Q: What does HSE06 ΔSCF on r2SCAN geometries give for an In atom (with a share of the trapped electrons; neighbours O at 2.16, 2.22, 2.25, 2.27 and 2.61 Å; nearest metal In at 2.73 Å; 5.83 Å from the defect) at an O vacancy holding one H (charge -1; as H on metal; the missing O was bonded to 3 In and 1 Zn; nearest metals Zn at 1.6 Å, In at 2.1 Å, In at 2.2 Å, In at 3.6 Å and In at 3.7 Å) in amorphous phase of In-Ga-Zn-O with 4:1:1 cation stoichiometry (remark: not checked against measurements; a learned potential made the glass; it may ionize in a larger cell; metals trap two of the electrons, and in HSE06 such forms are almost never as stable as charge +1; includes a lasting rearrangement of the glass; without the cell's charged background, about 0.2 eV higher per unit of positive charge)?
A: The core-level In 3d binding-energy shift (relative to its element's mean in the defect-free film) is -0.23 eV.

Q: What does HSE06 ΔSCF on r2SCAN geometries give for a Se atom occupying an O lattice site in InGaZnO4 (indium gallium zinc oxide) (P2/m, monoclinic) (Ga and Zn ordered in rows, charge 0, on the O site with 1 Ga at 1.94 Å and 3 In at 2.21 to 2.23 Å, atom: In with 5 O at 2.11 to 2.29 Å and 1 Se at 2.52 Å, 2.5 Å from the defect) (remark: such values missed their lab check, which had only other elements)?
A: The core-level In 3d binding-energy shift (relative to the same site in the perfect crystal) is -0.03 eV and the core-level In 3d binding-energy shift (relative to the mean over In's sites in the perfect crystal) is 0.00 eV.

Task: estimate the LAK ΔSCF on r2SCAN geometries result for an In atom (with a share of the trapped electrons; neighbours O at 2.07, 2.17, 2.26 and 2.37 Å; nearest metal Ga at 2.65 Å; 1.45 Å from the defect) at an O vacancy (charge 0; the missing O was bonded to 1 In and 3 Ga; nearest metals In at 1.5 Å, Ga at 1.6 Å, Ga at 2.7 Å, Ga at 2.7 Å and Ga at 3.1 Å) in amorphous InGaO_x (In/Ga = 1/1) (remark: not checked against measurements; a learned potential made the glass; includes a lasting rearrangement of the glass).
Answer: core-level In 3d binding-energy shift (relative to its element's mean in the defect-free film) -0.43 eV

Q: What does HSE06 ΔSCF on r2SCAN geometries give for an In atom (with a share of the trapped electrons; neighbours O at 2.09, 2.13, 2.24, 2.30 and 2.48 Å; nearest metal In at 2.82 Å; 5.06 Å from the defect) at interstitial H (charge -1; as a hydroxyl; nearest metals In at 2.4 Å, In at 2.6 Å, In at 2.6 Å, In at 2.9 Å and In at 3.0 Å) in amorphous InZnO_x (In/Zn = 5/1) (remark: not checked against measurements; a learned potential made the glass; it may ionize in a larger cell; metals trap two of the electrons, and in HSE06 such forms are almost never as stable as charge +1; includes a lasting rearrangement of the glass; without the cell's charged background, about 0.2 eV higher per unit of positive charge)?
A: The core-level In 3d binding-energy shift (relative to its element's mean in the defect-free film) is -0.49 eV.

Task: estimate the LAK ΔSCF on r2SCAN geometries result for an In atom (with a share of the trapped electrons; neighbours O at 2.11, 2.17, 2.28, 2.28 and 2.46 Å; nearest metal Ga at 2.81 Å; 2.15 Å from the defect) at an O vacancy (charge 0; the missing O was bonded to 1 In and 3 Ga; nearest metals Ga at 1.3 Å, In at 2.2 Å, Ga at 2.4 Å, Ga at 3.0 Å and In at 3.5 Å) in amorphous InGaO_x (In/Ga = 1/5) (remark: not checked against measurements; a learned potential made the glass).
Answer: core-level In 3d binding-energy shift (relative to its element's mean in the defect-free film) -0.47 eV

Q: What does LAK ΔSCF on r2SCAN geometries give for an In atom (neighbours O at 2.08, 2.09, 2.12, 2.20 and 2.46 Å; nearest metal In at 3.26 Å; 3.09 Å from the defect) at interstitial H (charge +1; as a hydroxyl; nearest metals In at 2.9 Å, In at 2.9 Å, In at 2.9 Å, In at 3.1 Å and In at 3.1 Å) in In2O3 in the amorphous phase (remark: not checked against measurements; a learned potential made the glass; without the cell's charged background, about 0.2 eV higher per unit of positive charge)?
A: The core-level In 3d binding-energy shift (relative to its element's mean in the defect-free film) is 0.27 eV.

Q: What does r2SCAN ΔSCF give for an In atom (neighbours O at 2.07, 2.14, 2.14, 2.18 and 2.22 Å; nearest metal Zn at 3.04 Å) in amorphous phase of In-Ga-Zn-O with 1:3:6 cation stoichiometry (sample 3, generated by quenching, no defect introduced) (remark: not checked against measurements; a learned potential made the glass)?
A: The core-level In 3d binding-energy shift (relative to its element's mean in the defect-free film) is 0.16 eV.

Task: estimate the LAK ΔSCF on r2SCAN geometries result for an In atom (neighbours O at 2.02, 2.13, 2.17, 2.26 and 2.31 Å; H at 1.92 Å; nearest metal Ga at 3.10 Å; 1.92 Å from the defect) at an O vacancy holding one H (charge +1; as H on metal; the missing O was bonded to 3 In and 1 Zn; nearest metals In at 2.1 Å, In at 2.3 Å, Zn at 2.3 Å, In at 2.4 Å and Zn at 3.2 Å) in amorphous phase of In-Ga-Zn-O with 4:2:3 cation stoichiometry (remark: not checked against measurements; a learned potential made the glass; without the cell's charged background, about 0.2 eV higher per unit of positive charge).
Answer: core-level In 3d binding-energy shift (relative to its element's mean in the defect-free film) -0.04 eV

Q: What does r2SCAN ΔSCF give for an In atom (neighbours O at 2.05, 2.08, 2.11, 2.19 and 2.33 Å; nearest metal In at 3.17 Å; 2.08 Å from the defect) at an O vacancy (charge +2; the missing O was bonded to 1 In and 2 Ga; nearest metals Ga at 2.0 Å, In at 2.1 Å, Ga at 2.3 Å, Zn at 2.7 Å and In at 3.4 Å) in amorphous phase of In-Ga-Zn-O with 3:1:1 cation stoichiometry (remark: not checked against measurements; a learned potential made the glass; without the cell's charged background, about 0.2 eV higher per unit of positive charge)?
A: The core-level In 3d binding-energy shift (relative to its element's mean in the defect-free film) is 0.36 eV.

Task: estimate the HSE06 ΔSCF result for an In atom (bonded to 7 O at 2.07 to 2.48 Å; 6.4 Å into the amorphous InGaZnO4 from the interface) in a stack of amorphous InGaZnO4 capped with amorphous SiO2 (remark: atoms' shifts narrowly missed their lab check; one small model of the interface).
Answer: core-level In 3d binding-energy shift (relative to the mean line inside the amorphous InGaZnO4) 0.03 eV

Task: estimate the LAK ΔSCF on r2SCAN geometries result for an In atom (neighbours O at 2.04, 2.13, 2.25 and 2.40 Å; H at 1.78 Å; nearest metal Ga at 3.05 Å; 1.78 Å from the defect) at interstitial H (charge -1; as H on metal; nearest metals In at 1.8 Å, In at 2.6 Å, In at 3.2 Å, In at 3.4 Å and Ga at 3.4 Å) in amorphous phase of In-Ga-Zn-O with 1:2:1 cation stoichiometry (remark: not checked against measurements; a learned potential made the glass; usually not the lowest form at this charge; without the cell's charged background, about 0.2 eV higher per unit of positive charge).
Answer: core-level In 3d binding-energy shift (relative to its element's mean in the defect-free film) 0.22 eV

Q: What does HSE06 ΔSCF on r2SCAN geometries give for an In atom occupying a Sn lattice site next to a Sb atom occupying a Sn lattice site in rutile stannic oxide (charge 0, atom: In with 6 O at 2.11 to 2.19 Å, part of the defect) (remark: such values missed their lab check, which had only other elements)?
A: The core-level In 3d binding-energy shift (relative to In on Sn's site at charge -1) is 0.53 eV.

Q: What does LAK ΔSCF on r2SCAN geometries give for an In atom (with a share of the trapped electrons; neighbours O at 2.08, 2.09 and 2.17 Å; nearest metal Zn at 2.86 Å; 1.47 Å from the defect) at an O vacancy (charge 0; the missing O was bonded to 1 In, 1 Ga and 2 Zn; nearest metals In at 1.5 Å, Ga at 1.8 Å, Zn at 1.8 Å, Zn at 2.8 Å and Ga at 3.7 Å) in amorphous phase of In-Ga-Zn-O with 2:1:1 cation stoichiometry (remark: not checked against measurements; a learned potential made the glass)?
A: The core-level In 3d binding-energy shift (relative to its element's mean in the defect-free film) is -0.33 eV.

Q: What does LAK ΔSCF on r2SCAN geometries give for an In atom (neighbours O at 2.05, 2.22, 2.33, 2.44 and 2.63 Å; H at 1.70 Å; nearest metal Zn at 3.05 Å; 1.7 Å from the defect) at interstitial H (charge -1; as H on metal; nearest metals In at 1.7 Å, Ga at 1.9 Å, Zn at 2.9 Å, Ga at 3.0 Å and Ga at 3.2 Å) in amorphous phase of In-Ga-Zn-O with 3:1:2 cation stoichiometry (remark: not checked against measurements; a learned potential made the glass; usually not the lowest form at this charge; without the cell's charged background, about 0.2 eV higher per unit of positive charge)?
A: The core-level In 3d binding-energy shift (relative to its element's mean in the defect-free film) is 0.21 eV.

Task: estimate the r2SCAN ΔSCF on HSE06 geometries result for an In atom (bonded to 7 O at 2.16 to 2.44 Å; 2.4 Å into the amorphous InGa3Zn2O8 from the interface) in a stack of amorphous InGa3Zn2O8 capped with amorphous HfO2 (remark: atoms' shifts narrowly missed their lab check; one small model of the interface).
Answer: core-level In 3d binding-energy shift (relative to the mean line inside the amorphous InGa3Zn2O8) 0.18 eV

Task: estimate the HSE06 ΔSCF on r2SCAN geometries result for an In atom (with a share of the trapped electrons; neighbours O at 2.07, 2.16, 2.25 and 2.55 Å; nearest metal Ga at 2.57 Å; 5.26 Å from the defect) at interstitial H (charge -1; as a hydroxyl; nearest metals In at 2.6 Å, Ga at 2.7 Å, In at 2.7 Å, In at 3.1 Å and Zn at 3.2 Å) in amorphous In-Ga-Zn oxide (In:Ga:Zn = 10:1:1) (remark: not checked against measurements; a learned potential made the glass; metals trap two of the electrons, and in HSE06 such forms are almost never as stable as charge +1; includes a lasting rearrangement of the glass; without the cell's charged background, about 0.2 eV higher per unit of positive charge).
Answer: core-level In 3d binding-energy shift (relative to its element's mean in the defect-free film) -0.23 eV

Q: What does HSE06 ΔSCF on r2SCAN geometries give for an In atom (with a share of the trapped electrons; neighbours O at 2.14, 2.16, 2.23 and 2.24 Å; nearest metal In at 2.90 Å; 1.81 Å from the defect) at an O vacancy (charge 0; the missing O was bonded to 2 In and 1 Ga; nearest metals In at 1.5 Å, In at 1.8 Å, Ga at 1.9 Å, Ga at 3.5 Å and In at 3.6 Å) in amorphous InGaO_x (In/Ga = 2/1) (remark: not checked against measurements; a learned potential made the glass)?
A: The core-level In 3d binding-energy shift (relative to its element's mean in the defect-free film) is -0.41 eV.

Q: What does r2SCAN ΔSCF on HSE06 geometries give for an In atom (bonded to 5 O at 2.10 to 2.21 Å; 6.6 Å into the amorphous InGaZnO4 from the interface) in a stack of amorphous Al2O3 on amorphous InGaZnO4 (remark: atoms' shifts narrowly missed their lab check; one small model of the interface)?
A: The core-level In 3d binding-energy shift (relative to the mean line inside the amorphous InGaZnO4) is -0.18 eV.

Q: What does r2SCAN ΔSCF give for a Cu atom occupying a Zn lattice site next to an In atom occupying a Zn lattice site in ZnO (zinc(II) oxide) (charge 0, atom: In with 4 O at 2.03 to 2.12 Å, part of the defect) (remark: such values missed their lab check, which had only other elements)?
A: The core-level In 3d binding-energy shift (relative to In on Zn's site at charge +1) is -0.66 eV, the initial-state part of the In 3d shift (relative to In on Zn's site at charge +1) is -0.57 eV and the final-state (screening) part of the In 3d shift (relative to In on Zn's site at charge +1) is -0.09 eV.

Q: What does HSE06 ΔSCF on r2SCAN geometries give for an In atom (neighbours O at 2.08, 2.10, 2.11, 2.16, 2.25 and 2.28 Å; nearest metal In at 3.08 Å) in amorphous phase of In-Ga-Zn-O with 1:3:2 cation stoichiometry (sample 3, generated by quenching, no defect introduced) (remark: not checked against measurements; a learned potential made the glass)?
A: The core-level In 3d binding-energy shift (relative to its element's mean in the defect-free film) is -0.51 eV.